First-principles data

Formula; Space group; Method; Result
tetragonal Mo₂Ru₅GaB₂; P4/mbm; r2SCAN; "field gradient Vzz (Mo) -7.92 ×10²¹ V/m²; field gradient's asymmetry (Mo) 0.83; quadrupole coupling size (Mo) 4.22 MHz; highest NQR line (Mo) 1.15 MHz; field gradient Vzz (Ga) 2.41 ×10²¹ V/m²; field gradient's asymmetry (Ga) 0.00"
monoclinic La₆NiRh₂; P2₁/c; r2SCAN; "field gradient Vzz (Ni) 5.09 ×10²¹ V/m²; field gradient's asymmetry (Ni) 0.38; quadrupole coupling size (Ni) 19.9 MHz; highest NQR line (Ni) 10.2 MHz; field gradient Vzz (Rh) -11.5 ×10²¹ V/m²; field gradient's asymmetry (Rh) 0.15"
Ba2AgGe3; Fmmm; r2SCAN; "field gradient Vzz (Ag) 14.5 ×10²¹ V/m²; field gradient's asymmetry (Ag) 0.06"
tetragonal Ni₂WSe₄; I4̄2m; r²SCAN+rVV10; "field gradient Vzz (Se) -6.96 ×10²¹ V/m²; field gradient's asymmetry (Se) 0.53"